At the DFT (r2SCAN) level, BaCaAsH (P6_3mc) (remark: doubtful) shows a directional harmonic mean hole mass ⟨1/mh*⟩⁻¹ of 1.673 m0.
According to DFT (r2SCAN), Ti2CoCu (I4/mmm) has a heat of formation of -0.08 eV per atom.
According to hybrid DFT (HSE06), In2AlAs3 (I4/mmm) has a computed Eg of 0.00 eV.
At the DFT (PBEsol) level, W2Cu5Pt7Ni2 (I-42m) shows an electronic DOS in a window of about ±0.4 eV centered on the Fermi energy of 0.719 states/eV per atom.
At the PBEsol+D3 level, AsOF (Cc) ((100) in-plane biaxial strain of +2%) shows a directional harmonic mean hole mass ⟨1/mh*⟩⁻¹ of 1.661 m0.
At the DFT (r2SCAN) level, Ca2AlNbO6 (C2/m) shows a computed Eg of 3.73 eV.
According to PET-OMat-S (machine-learned potential), Fe2CoPtNi2 (P4mm) has a heat of formation of -0.04 eV per atom.
According to DFT (PBEsol), TiGaCl6 (R-3) has a computed Eg of 0.00 eV.
At the DFT (r2SCAN) level, Si7C3 (Cm) shows an electronic DOS in a window of about ±0.2 eV centered on the Fermi energy of 0.112 states/eV per atom.
At the SevenNet-l3i5+D3(BJ) (machine-learned potential) level, calcium hexafluorosilicate (R-3) (+2% uniaxial strain parallel to [0001]) (remark: doubtful: this method may have relaxed the cell to another structure than the given one) shows an average volume per atom of 15.7 Å3/atom.
At the DFT (PBEsol) level, cubic BaFeO3 (Pm-3m) (ε = +2.4% along [001], all other strain components zero) shows an electronic DOS in a window of about ±0.2 eV centered on the Fermi energy of 0.225 states/eV per atom, a spin polarization around the Fermi energy of -14.19 %, a largest atomic spin magnetic moment of 2.756 Bohr magnetons, an E_strain of 5.192 meV/atom and a uniaxial stress (+ tensile, − compressive) of 5.552 GPa.
At the DFT (r2SCAN) level, MgZrPdIn (F-43m) shows a lowest optical-branch frequency at the BZ center (negative for an imaginary mode) of 70.81 cm⁻¹.
At the EAM (force field) level, Ag3Al5 (Cm) ((001) in-plane biaxial strain of -2%) shows an E_strain of 6.380 meV/atom and a ⟨σ∥⟩ (tension positive) of -3.166 GPa.
According to DFT (r2SCAN), ZrFeSb (P63mc) has an electronic DOS in a window of about ±0.2 eV centered on the Fermi energy of 0.441 states/eV per atom, a spin polarization around the Fermi energy of -31.60 % and a largest atomic spin magnetic moment of 2.121 Bohr magnetons.
According to PET-OMat-S+D3(BJ) (machine-learned potential), C4H20B4Cl2N2O6 (P-1) (+0.8% uniaxial strain parallel to [010]) has an average volume per atom of 9.5 Å3/atom.
According to rVV10, SiSb4Se7 (P-3m1) (cell parameters taken from SiBi4Se7) has a compression modulus of 27 GPa.
At the DFT (PBEsol) level, Y3LuS4Te2 (P-1) (P-1-ordered, unlike-pair fraction 43%) shows a directional harmonic mean hole mass ⟨1/mh*⟩⁻¹ of 0.331 m0 and an energy relative to the C2 ordering of 0.708 meV/atom.
At the DFT (r2SCAN) level, YIn2AlN4 (I4/mmm) (cell parameters taken from ScIn2AlN4) shows a mean distance to the closest neighbouring atom of 2.140 Å and an average distance from the Y site to its 6 nearest neighbors of 2.333 Å.
At the DFT-LDA level, C30H12S4 (P-1) (remark: doubtful) shows an effective mass of electrons of 2.06 m0.
According to PET-OMat-S (machine-learned potential), HfMnC (P-62m) (-2.4% biaxial strain in the (0001) plane) has an average volume per atom of 10.9 Å3/atom.
According to HSEsol, Al5PtNi2 (I4/mmm) (on the lattice of Fe5PtNi2) has a computed Eg of 0.00 eV.
According to hybrid DFT (HSE06), Ti2N2Se (P6_3/mmc) (remark: doubtful) has a computed Eg of 0.20 eV.
At the BEEF-vdW level, CaCoS2O8 (C2/m) (-1% uniaxial strain parallel to [100]) shows a computed Eg of 0.86 eV.
According to DFT (r2SCAN), Ge2Bi2Se5 (Cm) has a heat of formation of -0.27 eV per atom.